Calculated properties

At the PBE0-D3(BJ)/SMD//B3LYP-D4 level, the Si-Si bond oxidation of Si(OH)3-Si(OH)3 (silicon cluster model) by H2O2 in aqueous solution (3 additional explicit water molecules, 1 M etchant, stepwise oxidation) (remark: this method missed its lab check) shows a Gibbs energy of activation at 25 °C taken as the largest increase from the reactants or any preceding minimum of 73.1 kJ/mol and a log₁₀(k_TST/s⁻¹) per bond (25 °C, [etchant] = 1 M) of 0.0. At the G0W0@ωB97X-D3(BJ)//ωB97X-D3(BJ) level, gaseous TaCl4(acac) (name: (acetylacetonato)tetrachlorotantalum) (remark: not checked against measurements) shows a binding energy of the occupied level numbered 19 from the HOMO, degenerate sets counted once of 15.8 eV, a binding energy of the occupied level numbered 20 from the HOMO, degenerate sets counted once of 16.3 eV, a binding energy of the occupied level numbered 21 from the HOMO, degenerate sets counted once of 17.4 eV, a binding energy of the occupied level numbered 22 from the HOMO, degenerate sets counted once of 18.0 eV, a binding energy of the occupied level numbered 23 from the HOMO, degenerate sets counted once of 19.2 eV and a binding energy of the occupied level numbered 24 from the HOMO, degenerate sets counted once of 20.5 eV. At the DFT-PBEsol level, Mn grain-boundary diffusion in fcc Ir along the Σ5 (210)[001] symmetric tilt boundary (remark: the same calculation in r2SCAN missed its lab check) shows a sum of migration energy along [001] and any defect formation energy of 2.46 eV, a sum of migration energy along [1-20] and any defect formation energy of 3.12 eV, a minimum activation energy over directions, referenced to bulk diffusion of -2.08 eV and a difference between grain-boundary and bulk activation energies plus segregation energy (lowest-barrier direction) of -2.14 eV. According to DD-PBE0 on HSE06 geometries, the vacancy-B pair (Vac_C–B_C) in 3C-SiC (3C polytype, charge 0, spin 1/2, about Cs symmetry, nucleus: C with 4 Si at 1.86 to 1.90 Å, 4.83 Å from the atom with the most spin, mean of 2 alike) has an isotropic ¹³C hyperfine coupling constant of 19.4 MHz, a ¹³C anisotropic hyperfine parameter b (A∥ = a + 2b) of 3.44 MHz and an atomic spin population (Voronoi partitioning) of 0.034 electrons. According to ωB97X-D3(BJ), the gas-phase reaction Hf(N(CH3)2)3Cp + Si(NH2)4 → Hf(N(CH3)2)2(NH2)Cp + Si(NH2)3(N(CH3)2) (second reactant: a molecular model of an amino group; surface modeled: silicon nitride) has a molar reaction entropy ΔrS at T = 298 K and p = 1 bar of 16.0 J/(mol K) and a zero-point energy correction to the reaction enthalpy of -0.8 kJ/mol. According to DD-PBE0 on HSE06 geometries, the O-Hf pair (O_i–Hf_La) in hexagonal La2O3 (P-3m1) (charge 0, spin 1/2, about Cs symmetry, nucleus: La with 8 O at 2.38 to 2.97 Å, 2.97 Å from the atom with the most spin, mean of 2 alike) (remark: this charge is never the stable one; the isotropic part lacks core polarization) has an A_iso(¹³⁹La) of -18.2 MHz and a b(¹³⁹La) (A∥ = a_iso + 2b) of -1.30 MHz. At the r²SCAN+rVV10 level, the band of the wag of NH2 bonded to Si (mixed with the bend of NH bonded to two Si; one mode per cell) at the reacting site after the step Ru(dmbd)(CO)3 → Ru(dmbd)(CO)2* + CO (dmbd = 2,3-dimethylbutadiene) on β-Si3N4(0001) with 6.0 NH2 and 6.0 NH per nm² (1.5 nm² cell) (remark: the product may have lower forms; less sure, as it couples to atoms that were held) shows a weight of the assigned motion in the band of 47 %. At the ωB97M-V//r²SCAN+rVV10 level, the reaction Hf* + 4 Cl* + dmpe(g) → Hf vacancy + HfCl4(dmpe)(g) (dmpe = 1,2-bis(dimethylphosphino)ethane) at a top Hf atom (originally bonded to 4 O and 3 Cl) on chlorinated monoclinic HfO2(-111), with 9.2 Cl per nm² (1.31 nm² cell) (remark: not checked against measurements; includes the strain of a crowded layer; may include a rearrangement of the surface) shows an energy of the overall reaction per atom removed of -0.22 eV. At the G0W0@ωB97X-D3(BJ)//ωB97X-D3(BJ) level, gaseous Si(NMe2)(OEt) (name: (dimethylamido)(ethoxo)silicon) shows a binding energy of the occupied level numbered 7 from the HOMO, degenerate sets counted once of 14.0 eV, a binding energy of the occupied level numbered 8 from the HOMO, degenerate sets counted once of 14.1 eV, a binding energy of the occupied level numbered 9 from the HOMO, degenerate sets counted once of 14.4 eV, a binding energy of the occupied level numbered 10 from the HOMO, degenerate sets counted once of 15.3 eV, a binding energy of the occupied level numbered 11 from the HOMO, degenerate sets counted once of 15.6 eV and a binding energy of the occupied level numbered 12 from the HOMO, degenerate sets counted once of 15.9 eV. According to DFT-r2SCAN, B in an interstitial position (B_i) in Ta2AlC (P6_3/mmc) (most stable site, B takes a site of C and pushes that atom out, B next to 6 Ta, host C displaced off the lattice sites, B taken from α-rhombohedral B) (remark: not checked against measurements; the lowest interstitial has a host atom off its site, which may take a high barrier to reach; in the undisturbed crystal it would dissolve less, bind to vacancies more strongly and perhaps move faster) has a solution energy E_sol excluding zero-point energy of 0.93 eV. According to TASK, an N vacancy plus F close to the interface between Si3N4 and a polar face of Al0.25Ga0.75N (site in Al0.25Ga0.75N, distance to interface 1 = 3.9 Å, Al0.25Ga0.75N(0001) metal face next to Si3N4) (remark: one site in one model; the same calculation in HSE06 missed its lab check) has a thermodynamic charge transition level ε(+2/0) referenced to the Al0.25Ga0.75N valence band maximum of 2.39 eV. According to DFT-HSE06, O-site Te (Te_O) in monoclinic ZrO2 (P2_1/c) (charge -1, spin 1/2, on the O site with 3 Zr at a mean 2.09 Å, about C1 symmetry, nucleus: Zr with 6 O at 2.11 to 2.26 Å and 1 Te at 2.60 Å, with the most spin) (remark: not checked against measurements) has a quadrupole interaction constant eQV_zz/h for zirconium-91 of -44.0 MHz and a quadrupolar asymmetry parameter ηQ of 0.60. According to harmonic transition-state theory on RPBE//rev-vdW-DF2, the reaction NiCl2* → NiCl* + Cl* on Ni-terminated δ-Ni2Si(100) (axes b < a < c) precovered with 5.7 I per nm² (cell cross-section 1.05 nm^2) (remark: the barrier may be too low, as DFT didn't follow the whole path) has a base-10 logarithm of the per-site reverse rate constant in s⁻¹ at 300 °C and unit coverages of 4.6 and a log10(reaction probability per collision from the gas) at 300 °C, site blocking by the layer ignored of 0.0. At the DD-r²SCAN level, F in an interstitial position (F_i) in α-quartz SiO2 (P3_221) (total magnetic moment 1 μB for q = 0 and 0 μB for q = -1) shows a configuration coordinate displacement ΔQ for the 0/-1 transition of 5.46 amu^½ Å and a maximum ionic displacement between the 0 and -1 charge states of 0.41 Å. According to r²SCAN on r²SCAN+rVV10 geometries, a freestanding Hf0.5Zr0.5O2 membrane with (100) faces and 6 cation layers, derived from the polar oIII polymorph (Pca2_1) (polar axis c, alternating Hf and Zr cation planes, 1×2 surface supercell, unpassivated, 1 Mg_Hf + 1 V_O per 51 Å² cell, dopants in the middle layers) (remark: not checked against measurements; the doped film is only metastable; includes a rearrangement of a face; its sign can depend on which middle layer the dopants took) has a doping-induced change in the work function difference between faces (initially higher vacuum-level face minus initially lower) of -0.26 eV. According to HSE06 ΔSCF, an O atom (bonded to 3 Al at 1.73 to 1.86 Å; 3.0 Å from the defect's centre; 2.9 Å into the amorphous Al2O3 from the interface at the Ga face (0001) of GaN) at an O vacancy with added H (charge +1; 0.7 Å into the amorphous Al2O3 from the interface at the Ga face (0001) of GaN) in a stack of Al2O3 layer on the (0001) surface of GaN (remark: atoms' shifts narrowly missed their lab check; one small model of the interface; the glass has partly ordered) has a defect-induced shift in the O 1s binding energy of the same atom of 0.59 eV. At the PBEsol on r²SCAN+rVV10 geometries level, a free-standing (101) film of 6 cation layers cut from tetragonal (P42/nmc) ZrO2 (indexed on a 3.6 × 3.6 × 5.2 Å cell, bare, doped with 2 In for Zr and 1 O vacancy per 45 Å² cell, dopants in the second cation layer) (remark: not checked against measurements) shows an incorporation energy per In dopant from C-type In2O3, with monoclinic ZrO2 as by-product of 0.275 eV per In and a change in vacuum-level offset upon doping (face nearer the dopants minus far face) of -0.83 eV. At the HSE06 on r²SCAN geometries level, an O atom (bonded to 1 In and 2 Ga; to 2 In and 2 Ga without the defect; 2.67 Å from the defect) at interstitial H (charge +1; as a hydroxyl; nearest metals Ga at 2.5 Å, In at 2.6 Å, Zn at 2.7 Å, In at 2.8 Å and Ga at 2.8 Å) in non-crystalline In–Ga–Zn oxide with [In]:[Ga]:[Zn] = 2:3:1 (remark: such values missed their lab check; a learned potential made the glass) shows a ¹⁷O QCC (C_Q) of 5.25 MHz. At the DD-PBE0 on HSE06 geometries level, the vacancy-W pair (Vac_Zr–W_Hf) in ordered Hf0.5Zr0.5O2 (Pc) (polar orthorhombic phase, Hf and Zr in alternate (001) planes, charge -3, spin 1/2, about C1 symmetry, nucleus: Zr with 7 O at 2.04 to 2.25 Å, 3.47 Å from the atom with the most spin) (remark: not checked against measurements) shows a quadrupole interaction constant eQV_zz/h for zirconium-91 of 17.2 MHz. According to rev-vdW-DF2 with HSE06 band edges, Ba on Pb's site in galena (PbS) (Fm-3m) (with the pure elements as reservoirs) (remark: not checked against measurements) has a defect formation enthalpy with the Fermi energy at midgap of -3.19 eV and a lowest-formation-energy charge state at midgap of 0.00 e. At the B3LYP-D4/C-PCM with no outer waters level, aqueous [Ti(C6H13NO3)(OH)2] (distorted octahedral, singlet, ligand bound by 2 alcohol O, 1 alcohol OH and 1 amine N, protonated at coordinated alcohol O; ligand, in any protonation state: triethanolamine) shows a length of the O–H bond to the most positive H atom of 0.971 Å, a zero-point energy of 597.3 kJ/mol and a coordination number of Ti of 6. According to rev-vdW-DF2, a Janus MoSSe homobilayer with atomic sequence Se-Mo-S-S-Mo-Se and stacking sequence AbA BcB from bottom to top (8 GPa out-of-plane compression, bottom-to-top site notation, anions capitalized) (remark: not checked against measurements; sensitive to the choice of valence shells) has a vertical separation between the closest atomic planes of neighboring layers of 2.499 Å. According to RPBE, BN (P63mc) (wurtzite structure, in shear on (0001) along [2-1-10], other stresses relaxed) (remark: the same calculation in r2SCAN missed its lab check; the crystal gives way abruptly) has a τ_ideal (true shear stress, first peak) of 68.4 GPa. At the rev-vdW-DF2 level, Pt(MeCp)Me3 adsorbed on bare θ-TaN(0001), ending in Ta (coverage 1.12 per nm², intact) (remark: partly dissociated, with a bond stretched by over 18%; the surface is metastable, as it has a lower form; at best metastable, as a reacted form is lower in r2SCAN+rVV10) shows a min. d(Pt–Ta), adsorbate Pt to surface Ta of 2.56 Å.